DFT results

We ran DFT-PBEsol on Au substituting for Zr in BaZrO3 (I4/mcm) (1 in 8) (remark: doubtful) and found that its net spin moment of the cell is 0.111 μB and its largest spin moment on one atom is 0.049 μB.

We ran LDA+U on the point defect S(F) (site 1 of 3) in monoclinic BiNiF5 (C2/c, No. 15) (1 in 20) (remark: not the ground state) and found that its net spin moment of the cell is 9 μB and its largest spin moment on one atom is 1.773 μB.

We ran DFT-PBEsol on the neutral point defect V(In) (site 3 of 6) in monoclinic AlIn6As2Sb5 (Cm, No. 8) (42-atom cell) (remark: doubtful) and found that its net spin moment of the cell is 0.463 μB and its largest spin moment on one atom is 0.041 μB.

We ran optPBE-vdW on the point defect Br(O) (site 3 of 3) in β-lithium phosphate (Pmn2_1, No. 31) (1 in 16) and found that its net spin moment of the cell is 1 μB and its largest spin moment on one atom is 0.267 μB.

We ran DFT-PBEsol on Ge substituting for Al (next to 1 As and 3 P) in Al5P2As2Sb (Cm) (1 in 15) (remark: doubtful) and found that its net spin moment of the cell is 0.251 μB and its largest spin moment on one atom is 0.037 μB.

When the point defect Cl(S) (site 6 of 6) in trigonal Sn2Pb3MgS6 (P3m1, No. 156) (1 in 18) is calculated with DFT-r2SCAN (remark: doubtful: the moment doesn't fit the electron count, so bands are partly filled on this k-mesh), the net spin moment of the cell is 0.625 μB and the largest spin moment on one atom is 0.029 μB.

When the point defect F(O) (next to 1 Zn) in monoclinic ZnCoSr2O2Se2 (Cm, No. 8) (1 in 8) is calculated with r2SCAN+rVV10 (remark: doubtful), the net spin moment of the cell is 0.333 μB and the largest spin moment on one atom is 2.204 μB.

When the point defect Ti(Pt) in L12 Pt3Co (1 in 24) is calculated with DFT-HSE06 (remark: doubtful), the net spin moment of the cell is 23.38 μB.

We ran rVV10 on the neutral point defect Bi(Te) (site 2 of 5) in monoclinic Bi3SbSTe5 (Cm, No. 8) (30-atom cell) (remark: doubtful) and found that its net spin moment of the cell is 0.125 μB and its largest spin moment on one atom is 0.017 μB.

We ran DFT (LDA) on Al substituting for W in Ba3W2O9 (R-3c) (1 in 4) and found that its net spin moment of the cell is 3 μB and its largest spin moment on one atom is 0.530 μB.

We ran DFT-PBEsol on Pb substituting for Nb in ilmenite-type LiNbO3 (R-3) (1 in 8) and found that its net spin moment of the cell is 1 μB and its largest spin moment on one atom is 0.138 μB.

We ran DFT-PBEsol on a neutral Sc-on-Hf antisite (8-fold site) in ScHf2NbO8 (I-4) (24-atom cell) (remark: doubtful: the moment doesn't fit the electron count, so bands are partly filled on this k-mesh) and found that its net spin moment of the cell is 0.869 μB and its largest spin moment on one atom is 0.078 μB.

When the point defect Re(Ga) in delafossite copper gallium oxide (7.69% Re) is calculated with r2SCAN+D3(BJ)-ATM (remark: doubtful: the moment doesn't fit the electron count, so bands are partly filled on this k-mesh), the net spin moment of the cell is 2.518 μB and the largest spin moment on one atom is 1.472 μB.

We ran DFT-PBEsol on the point defect Co(Al) (next to 3 C) in rhombohedral Al6C3N2 (R-3m, No. 166) (1 in 18) (remark: doubtful: the moment doesn't fit the electron count, so bands are partly filled on this k-mesh) and found that its net spin moment of the cell is 1.625 μB and its largest spin moment on one atom is 1.035 μB.

When the neutral point defect V(As) (site 8 of 8) in rhombohedral ordered In0.875Al0.125As (R3m, No. 160) (48-atom cell) is calculated with r2SCAN+D3(BJ)-ATM (remark: doubtful: the moment doesn't fit the electron count, so bands are partly filled on this k-mesh), the net spin moment of the cell is 0.875 μB and the largest spin moment on one atom is 0.123 μB.

We ran PBEsol+U+SOC on the point defect Fe(Ga) (site 2 of 5) in trigonal Al3Ga5N7P (P3m1, No. 156) (20% Fe) (remark: doubtful: the moment doesn't fit the electron count, so bands are partly filled on this k-mesh) and found that its net spin moment of the cell is 4.649 μB, its largest spin moment on one atom is 4.101 μB and its largest orbital moment on one atom, in size is 0.086 μB.

We ran SCAN+rVV10 on the point defect Sb(Si) (site 5 of 5) in triclinic CaSi2O5 (P-1, No. 2) (1 in 8) and found that its net spin moment of the cell is 1 μB and its largest spin moment on one atom is 0.223 μB.

When the point defect Ta(Cd) in zincblende cadmium telluride (1 in 16) is calculated with mTASK (remark: doubtful: the moment doesn't fit the electron count, so bands are partly filled on this k-mesh), the net spin moment of the cell is 1.252 μB and the largest spin moment on one atom is 1.010 μB.

We ran DFT-r2SCAN on the neutral point defect Se(Ag) (site 2 of 2) in orthorhombic TiAg2K2Se4 (C222, No. 21) (36-atom cell) and found that its net spin moment of the cell is 1 μB and its largest spin moment on one atom is 0.186 μB.

We ran vdW-DF-C09 on the point defect Mo(Mg) in post-perovskite magnesium metagermanate (1 in 6) (remark: doubtful: the moment doesn't fit the electron count, so bands are partly filled on this k-mesh) and found that its net spin moment of the cell is 2.375 μB and its largest spin moment on one atom is 1.892 μB.

We ran DFT-r2SCAN on a neutral C interstitial in Cs2LiCoC6N6 (Fm-3m) (32-atom cell) and found that its net spin moment of the cell is 2 μB.

We ran DFT-PBEsol on the point defect Cd(Na) in orthorhombic sodium hydrogen difluoride (Pnnm, No. 58) (1 in 8) and found that its net spin moment of the cell is 1 μB and its largest spin moment on one atom is 0.243 μB.

We ran DD-r2SCANH on the neutral point defect V(O) in tetragonal Bi2Ba5O2 (P4/mmm, No. 123) (36-atom cell) (remark: doubtful) and found that its net spin moment of the cell is 0.000 μB.

When Hf substituting for Zr in AgFeZr2F11 (C2/m) (1 in 4) is calculated with r2SCAN+rVV10, the net spin moment of the cell is 8 μB and the largest spin moment on one atom is 3.563 μB.